| Crystal | Space group | Case | Functional | Remark | Result |
|---|---|---|---|---|---|
| BiZn2VO6 | P-1 | Zn vacancy, site 2i at 0.28 0.91 0.59 | r2SCAN with HSE06 band edges | further charges may be stable | unpaired electrons (charge +2) 2; unpaired electrons (charge -1) 1; unpaired electrons (charge -2) 0.00 |
| Cs3B6H12Se4Br | P63mc | (10-10) surface, ending in 2 H over Se, B, half a plane of H, B2H2 and Se | DFT-r2SCAN | - | surface energy 0.14 J/m² |
| (10$\bar{1}$7) ordered Sr$_{0.5}$Ca$_{0.5}$Te surface | R$\bar{3}$m | outermost layer half a layer of Ca, subsurface Te | r2SCAN+rVV10 | - | calculated gap at face 1.96 eV |
| Ta$_6$BaO$_{16}$ | Amm2 | barium vacancy (V$_{Ba}$) | r2SCAN with HSE06 band edges | By its imaginary polar vibration the perfect crystal would distort at 0 K, and these numbers are for the undistorted form | unpaired electrons (charge -1) 1; unpaired electrons (charge -2) 0.00 |